Ni (111)/NaF (110) interface by r2SCAN+rVV10 -> interfacial separation 2.30 angstrom
Ir (111)/Mo2C (111) interface by r2SCAN+rVV10 -> interfacial separation 1.67 angstrom